Relaxed structures from a DFT study of CoCp2 adsorbed on hydroxylated β-Ga2O3(010), with 5.8 terminal OH and 5.8 bridging OH per nm²

They can include metastable forms and reference structures, such as a clean host or a free molecule. Learned potentials proposed many of the starting structures, and made any amorphous part.

A slab (C10CoGa48H42O88, net moment 1 μB), relaxed in r2SCAN+rVV10 with the first 64 atoms held:
189
Lattice="11.595 0 0 -2.9132 11.8541 0 0 0 33" pbc="T T F"
H 0.086 2.013 5
H 5.877 2.017 5.003
H 3.481 5.823 5.08
H 9.279 5.826 5.08
H 0.776 6.104 5.14
H 6.575 6.106 5.142
H 3.143 9.469 5.338
H 8.938 9.467 5.337
O 2.661 6.245 5.365
O 8.458 6.245 5.366
O -0.102 5.953 5.536
O 5.697 5.956 5.538
O 2.764 10.25 5.752
O 8.56 10.249 5.751
O -0.211 1.915 5.909
O 5.583 1.913 5.912
H -0.789 7.461 6.334
H 5.008 7.463 6.335
H 4.661 0.448 6.402
H 10.461 0.448 6.402
H -1.98 11.414 6.382
H 3.818 11.414 6.382
H 4.384 3.201 6.571
H 10.173 3.206 6.567
Ga 0.117 4.928 7.009
Ga 5.914 4.929 7.009
Ga 2.827 6.977 6.999
Ga 8.624 6.977 7
O 1.466 0.061 7.066
O 7.263 0.061 7.067
O -1.32 7.886 7.054
O 4.476 7.888 7.054
O 1.3 11.826 7.138
O 7.098 11.827 7.137
O 1.547 3.789 7.156
O 7.344 3.789 7.156
O 4.306 3.982 7.152
O 10.102 3.982 7.155
O 1.374 8.075 7.207
O 7.172 8.075 7.207
Ga 1.709 9.922 7.244
Ga 7.506 9.922 7.244
Ga 1.116 1.959 7.26
Ga 6.912 1.959 7.261
Ga 2.921 4.041 8.534
Ga 8.717 4.042 8.535
Ga 4.236 1.048 8.644
Ga 10.034 1.049 8.644
O 2.686 2.036 8.598
O 8.483 2.036 8.598
O 0.06 5.902 8.586
O 5.857 5.903 8.587
O 2.857 5.961 8.554
O 8.654 5.961 8.554
Ga -0.029 7.827 8.558
Ga 5.768 7.827 8.558
O 0.17 9.835 8.603
O 5.967 9.835 8.604
Ga -1.381 10.825 8.586
Ga 4.416 10.825 8.587
O 2.834 9.941 8.747
O 8.632 9.941 8.747
O 0.025 1.931 8.768
O 5.823 1.93 8.769
O -1.292 7.877 10.042
O 4.505 7.881 10.04
O 7.339 3.85 10.137
O 1.542 3.852 10.136
O 4.146 3.983 10.059
O 9.948 3.983 10.052
Ga -0.034 4.844 10.079
Ga 5.76 4.84 10.073
Ga 2.9 7.001 10.073
Ga 8.695 7.001 10.07
O 1.33 8.008 10.14
O 7.126 8.011 10.136
O -1.401 11.82 10.148
O 4.277 0.045 10.186
O 10.073 0.048 10.185
Ga 1.33 1.879 10.214
Ga 7.125 1.874 10.223
Ga 1.551 9.988 10.212
Ga 7.343 9.99 10.205
O 4.393 11.817 10.156
O 2.778 2.059 11.647
Ga 8.785 4.045 11.571
Ga 2.987 4.053 11.59
O 0.041 5.895 11.593
O 5.839 5.897 11.579
O 2.812 5.969 11.596
O 8.613 5.963 11.591
Ga -0.124 7.81 11.567
Ga 5.671 7.816 11.565
O 0.099 9.792 11.643
O 5.888 9.808 11.639
Ga 4.357 1.065 11.725
Ga 10.148 1.067 11.724
O 0.166 1.931 11.743
O 5.97 1.928 11.749
O 8.571 2.061 11.659
O 2.711 9.929 11.744
O 8.507 9.936 11.732
Ga -1.472 10.798 11.686
Ga 4.316 10.813 11.708
O 4.258 4.017 13.049
O 10.075 3.989 13.02
O -1.41 7.872 13.02
O 4.382 7.872 13.018
Ga 0.068 4.875 13.118
Ga 5.853 4.887 13.104
Ga 2.808 6.964 13.139
Ga 8.597 6.987 13.117
O 7.037 7.963 13.137
O 4.285 0.017 13.235
O 10.077 0.029 13.245
Ga 1.438 1.902 13.216
O 1.63 3.906 13.174
O 7.418 3.904 13.194
O 1.244 7.945 13.184
Ga 1.449 9.95 13.231
Ga 7.233 9.956 13.207
O -1.415 11.821 13.223
Ga 7.219 1.897 13.265
O 4.371 11.827 13.259
Ga 8.971 4.016 14.538
Ga -0.298 7.845 14.535
Ga 5.496 7.858 14.53
O 2.811 2.13 14.592
O 8.625 2.155 14.621
Ga 3.173 4 14.614
O 0.067 5.934 14.643
O 8.632 5.933 14.638
O 5.911 5.983 14.599
O 0.043 9.709 14.604
O 5.856 9.703 14.59
O 0.111 1.938 14.724
O 5.864 1.932 14.684
O 2.872 5.919 14.679
O 2.748 9.903 14.747
O 8.544 9.871 14.728
Ga 4.243 1.013 14.792
Ga 10.05 1.031 14.8
Ga -1.412 10.8 14.759
Ga 4.404 10.804 14.802
H 5.721 2.764 15.193
H -0.465 5.472 15.344
H 5.475 5.468 15.325
H 0.669 1.556 15.433
H 3.386 6.429 15.37
H 9.139 6.397 15.354
H 7.993 10.269 15.438
H 2.213 10.315 15.467
O 4.666 4.037 15.802
H 0.928 3.681 15.994
O 10.022 4.313 16.03
O 4.45 7.553 16.036
O -1.318 7.564 16.055
O 10.242 0.033 16.307
O -1.427 11.782 16.296
O 1.476 11.841 16.278
H 4.062 8.342 16.424
H -1.735 8.357 16.403
O 4.603 11.522 16.442
H 10.402 3.541 16.456
H 0.599 11.665 16.65
H 6.767 0.219 16.694
H 4.416 4.015 16.733
H -2.302 11.718 16.713
H 6.431 11.714 16.655
C 1.636 3.917 16.774
H 1.17 6.058 17.21
H 2.443 1.907 17.335
C 1.689 5.152 17.488
C 2.355 2.959 17.561
H 10.266 2.147 18.125
C 3.015 3.655 18.628
H 9.948 4.793 18.591
C 2.595 5.008 18.585
Co 0.957 3.752 18.818
C 10.714 2.732 18.917
C 10.539 4.107 19.178
H 2.881 5.788 19.273
H 3.671 3.211 19.361
H 0.443 1.223 19.906
C 0.066 2.234 19.869
C -0.27 4.443 20.339
C 0.375 3.275 20.798
H -0.193 5.426 20.776
H 1.056 3.202 21.63

A slab (C10CoGa48H42O88, net moment 1 μB), relaxed in r2SCAN+rVV10 with the first 64 atoms held:
189
Lattice="11.595 0 0 -2.9132 11.8541 0 0 0 33" pbc="T T F"
H 0.086 2.013 5
H 5.877 2.017 5.003
H 3.481 5.823 5.08
H 9.279 5.826 5.08
H 0.776 6.104 5.14
H 6.575 6.106 5.142
H 3.143 9.469 5.338
H 8.938 9.467 5.337
O 2.661 6.245 5.365
O 8.458 6.245 5.366
O -0.102 5.953 5.536
O 5.697 5.956 5.538
O 2.764 10.25 5.752
O 8.56 10.249 5.751
O -0.211 1.915 5.909
O 5.583 1.913 5.912
H -0.789 7.461 6.334
H 5.008 7.463 6.335
H 4.661 0.448 6.402
H 10.461 0.448 6.402
H -1.98 11.414 6.382
H 3.818 11.414 6.382
H 4.384 3.201 6.571
H 10.173 3.206 6.567
Ga 0.117 4.928 7.009
Ga 5.914 4.929 7.009
Ga 2.827 6.977 6.999
Ga 8.624 6.977 7
O 1.466 0.061 7.066
O 7.263 0.061 7.067
O -1.32 7.886 7.054
O 4.476 7.888 7.054
O 1.3 11.826 7.138
O 7.098 11.827 7.137
O 1.547 3.789 7.156
O 7.344 3.789 7.156
O 4.306 3.982 7.152
O 10.102 3.982 7.155
O 1.374 8.075 7.207
O 7.172 8.075 7.207
Ga 1.709 9.922 7.244
Ga 7.506 9.922 7.244
Ga 1.116 1.959 7.26
Ga 6.912 1.959 7.261
Ga 2.921 4.041 8.534
Ga 8.717 4.042 8.535
Ga 4.236 1.048 8.644
Ga 10.034 1.049 8.644
O 2.686 2.036 8.598
O 8.483 2.036 8.598
O 0.06 5.902 8.586
O 5.857 5.903 8.587
O 2.857 5.961 8.554
O 8.654 5.961 8.554
Ga -0.029 7.827 8.558
Ga 5.768 7.827 8.558
O 0.17 9.835 8.603
O 5.967 9.835 8.604
Ga -1.381 10.825 8.586
Ga 4.416 10.825 8.587
O 2.834 9.941 8.747
O 8.632 9.941 8.747
O 0.025 1.931 8.768
O 5.823 1.93 8.769
O -1.292 7.883 10.039
O 4.505 7.879 10.042
O 1.542 3.85 10.136
O 7.34 3.851 10.136
O 4.151 3.982 10.053
O 9.944 3.983 10.059
Ga -0.038 4.84 10.073
Ga 5.765 4.842 10.076
Ga 2.896 7.003 10.067
Ga 8.698 7.002 10.071
O 1.329 8.014 10.136
O 7.127 8.008 10.14
O 10.075 0.044 10.186
O 4.275 0.05 10.189
Ga 1.328 1.874 10.222
Ga 7.128 1.877 10.214
Ga 1.545 9.994 10.208
Ga 7.348 9.987 10.213
O -1.406 11.818 10.155
O 4.397 11.818 10.151
O 8.578 2.056 11.647
Ga 2.986 4.045 11.57
Ga 8.787 4.051 11.59
O 0.04 5.901 11.577
O 5.839 5.894 11.59
O 2.814 5.962 11.587
O 8.611 5.969 11.592
Ga -0.126 7.822 11.565
Ga 5.673 7.809 11.566
O 0.091 9.813 11.639
O 5.895 9.788 11.647
Ga 4.35 1.065 11.732
Ga 10.156 1.062 11.726
O 0.172 1.929 11.748
O 5.965 1.931 11.742
O 2.774 2.064 11.657
O 2.707 9.942 11.738
O 8.507 9.928 11.745
Ga -1.484 10.812 11.707
Ga 4.326 10.798 11.69
O 4.277 3.998 13.028
O 10.056 4.015 13.049
O -1.417 7.877 13.015
O 4.386 7.862 13.021
Ga 0.052 4.892 13.102
Ga 5.874 4.867 13.109
Ga 2.79 6.988 13.109
Ga 8.608 6.963 13.134
O 1.236 7.97 13.135
O 10.08 0.015 13.239
Ga 7.24 1.896 13.214
O 1.619 3.913 13.19
O 7.437 3.907 13.166
O 7.041 7.942 13.184
Ga 7.246 9.949 13.235
Ga 1.437 9.971 13.216
O 4.388 11.816 13.229
O 4.28 0.044 13.263
Ga 1.419 1.897 13.262
O -1.431 11.827 13.256
Ga 3.166 4.022 14.531
Ga 5.501 7.837 14.53
Ga -0.302 7.864 14.527
O 8.606 2.131 14.599
O 2.815 2.163 14.61
Ga 8.967 3.998 14.617
O 2.823 5.947 14.645
O 5.876 5.925 14.638
O 0.111 5.988 14.598
O 0.057 9.707 14.591
O 5.838 9.697 14.609
O 0.062 1.932 14.68
O 5.909 1.967 14.689
O 8.676 5.921 14.674
O 2.748 9.873 14.737
Ga 10.038 1.012 14.795
Ga 4.258 1.069 14.821
O 8.547 9.907 14.751
Ga -1.391 10.813 14.803
Ga 4.388 10.803 14.771
H -0.086 2.768 15.181
H 5.35 5.45 15.33
H -0.33 5.469 15.318
H 3.368 6.436 15.322
H 6.456 1.692 15.446
H 9.193 6.432 15.362
H 2.2 10.292 15.439
H 8.012 10.322 15.469
O 10.474 4.038 15.792
O 4.294 4.163 16.006
O 4.465 7.531 16.05
O -1.348 7.559 16.036
H 6.645 3.759 16.137
O 4.468 0.031 16.297
O 4.393 11.747 16.327
O 7.274 11.838 16.279
H 4.021 8.32 16.375
H -1.752 8.35 16.404
O -1.19 11.537 16.44
H 0.97 0.23 16.689
H 10.232 4.009 16.725
H 0.665 11.724 16.666
H 3.499 11.737 16.707
H 6.398 11.671 16.657
C 7.464 3.953 16.816
H 3.891 4.603 16.76
H 7.249 6.144 17.191
H 8.113 1.894 17.409
C 7.69 5.2 17.474
C 8.142 2.958 17.596
H 4.428 2.805 18.24
C 8.656 5.008 18.512
C 8.944 3.62 18.584
Co 6.929 3.942 18.911
H 4.549 5.428 18.909
C 4.962 3.237 19.072
H 9.074 5.782 19.137
H 9.609 3.138 19.284
C 5.044 4.606 19.408
H 6.059 1.48 19.91
C 5.854 2.539 19.945
C 5.921 4.743 20.546
C 6.384 3.462 20.902
H 6.18 5.674 21.027
H 7.081 3.229 21.691

A slab (C10CoGa48H42O88, net moment 1 μB), relaxed in r2SCAN+rVV10 with the first 64 atoms held:
189
Lattice="11.595 0 0 -2.9132 11.8541 0 0 0 33" pbc="T T F"
H 0.086 2.013 5
H 5.877 2.017 5.003
H 3.481 5.823 5.08
H 9.279 5.826 5.08
H 0.776 6.104 5.14
H 6.575 6.106 5.142
H 3.143 9.469 5.338
H 8.938 9.467 5.337
O 2.661 6.245 5.365
O 8.458 6.245 5.366
O -0.102 5.953 5.536
O 5.697 5.956 5.538
O 2.764 10.25 5.752
O 8.56 10.249 5.751
O -0.211 1.915 5.909
O 5.583 1.913 5.912
H -0.789 7.461 6.334
H 5.008 7.463 6.335
H 4.661 0.448 6.402
H 10.461 0.448 6.402
H -1.98 11.414 6.382
H 3.818 11.414 6.382
H 4.384 3.201 6.571
H 10.173 3.206 6.567
Ga 0.117 4.928 7.009
Ga 5.914 4.929 7.009
Ga 2.827 6.977 6.999
Ga 8.624 6.977 7
O 1.466 0.061 7.066
O 7.263 0.061 7.067
O -1.32 7.886 7.054
O 4.476 7.888 7.054
O 1.3 11.826 7.138
O 7.098 11.827 7.137
O 1.547 3.789 7.156
O 7.344 3.789 7.156
O 4.306 3.982 7.152
O 10.102 3.982 7.155
O 1.374 8.075 7.207
O 7.172 8.075 7.207
Ga 1.709 9.922 7.244
Ga 7.506 9.922 7.244
Ga 1.116 1.959 7.26
Ga 6.912 1.959 7.261
Ga 2.921 4.041 8.534
Ga 8.717 4.042 8.535
Ga 4.236 1.048 8.644
Ga 10.034 1.049 8.644
O 2.686 2.036 8.598
O 8.483 2.036 8.598
O 0.06 5.902 8.586
O 5.857 5.903 8.587
O 2.857 5.961 8.554
O 8.654 5.961 8.554
Ga -0.029 7.827 8.558
Ga 5.768 7.827 8.558
O 0.17 9.835 8.603
O 5.967 9.835 8.604
Ga -1.381 10.825 8.586
Ga 4.416 10.825 8.587
O 2.834 9.941 8.747
O 8.632 9.941 8.747
O 0.025 1.931 8.768
O 5.823 1.93 8.769
O 9.947 3.979 10.046
O -1.295 7.88 10.039
O 4.504 7.88 10.04
O 1.542 3.848 10.138
O 7.337 3.848 10.134
O 4.145 3.98 10.057
Ga -0.033 4.836 10.067
Ga 5.758 4.837 10.07
Ga 2.897 7 10.074
Ga 8.694 7.002 10.072
O 1.329 8.012 10.138
O 7.127 8.014 10.137
O 4.277 0.046 10.186
O 10.072 0.05 10.189
Ga 1.33 1.873 10.22
Ga 7.126 1.869 10.221
Ga 1.549 9.99 10.21
Ga 7.348 9.994 10.209
O -1.399 11.816 10.156
O 4.394 11.814 10.157
Ga 2.987 4.043 11.588
Ga 8.779 4.042 11.557
O 0.044 5.902 11.569
O 5.842 5.899 11.571
O 2.813 5.962 11.595
O 8.609 5.959 11.592
Ga -0.128 7.817 11.562
Ga 5.673 7.817 11.563
O 0.091 9.796 11.648
O 5.891 9.802 11.643
Ga 4.352 1.064 11.728
Ga 10.152 1.066 11.733
O 0.174 1.921 11.745
O 5.968 1.925 11.744
O 2.777 2.059 11.656
O 8.572 2.06 11.661
O 2.711 9.928 11.74
O 8.509 9.943 11.739
Ga -1.474 10.816 11.712
Ga 4.319 10.807 11.708
O 4.271 4.018 13.037
O 10.081 4.009 12.999
O -1.413 7.848 13.021
O 4.386 7.86 13.019
Ga 0.08 4.886 13.083
Ga 5.861 4.893 13.095
Ga 2.81 6.956 13.139
Ga 8.595 6.962 13.133
O 7.045 7.952 13.148
O 4.272 0.013 13.237
O 1.632 3.909 13.185
O 7.421 3.906 13.179
O 1.249 7.941 13.168
Ga 1.449 9.948 13.226
Ga 7.24 9.955 13.217
O 10.066 0.027 13.253
Ga 1.423 1.903 13.256
Ga 7.202 1.887 13.261
O -1.436 11.827 13.267
O 4.364 11.819 13.259
Ga 8.978 3.99 14.499
Ga -0.292 7.852 14.525
Ga 5.504 7.855 14.528
O 0.033 1.962 14.649
O 2.816 2.144 14.601
O 8.585 2.153 14.628
Ga 3.21 3.995 14.606
O 0.102 5.951 14.609
O 5.929 5.979 14.598
O 0.045 9.699 14.588
O 5.852 9.699 14.59
O 5.846 1.925 14.668
O 2.889 5.908 14.683
O 8.659 5.894 14.672
O 2.744 9.89 14.744
O 8.542 9.865 14.723
Ga 4.23 1.001 14.801
Ga 10.019 1.02 14.814
Ga -1.409 10.794 14.803
Ga 4.397 10.796 14.803
H -0.082 2.773 15.18
H 5.711 2.756 15.182
H -0.401 5.492 15.32
H 5.5 5.458 15.323
H 3.412 6.423 15.367
H 9.188 6.389 15.359
H 8.004 10.247 15.45
H 2.207 10.303 15.462
O 4.703 4.027 15.796
O 10.306 4.049 15.843
O -1.32 7.522 16.041
O 4.462 7.545 16.039
H 1.006 4.215 16.183
O 10.237 0.03 16.314
O 1.483 11.831 16.283
H -1.71 8.309 16.434
H 4.071 8.338 16.417
O 4.574 11.514 16.445
O -1.34 11.506 16.459
H 6.701 0.155 16.704
H 4.459 3.978 16.727
H 0.607 11.665 16.669
H 6.438 11.701 16.678
H -2.229 11.785 16.725
H 10.059 3.896 16.758
C 1.787 4.056 16.909
H 1.907 1.827 17.085
C 2.175 2.801 17.468
H 2.133 6.133 17.664
C 2.304 5.072 17.769
H 10.375 2.395 18.456
C 3.08 3.053 18.552
H 10.278 5.121 18.575
C 3.16 4.455 18.739
Co 1.187 3.816 18.953
H 3.578 2.298 19.14
C -0.738 3.043 19.175
C -0.794 4.449 19.24
H 3.729 4.97 19.498
C 0.131 2.588 20.231
C 0.063 4.865 20.317
H 0.385 1.556 20.423
H 0.255 5.889 20.598
C 0.561 3.709 20.978
H 1.23 3.696 21.824
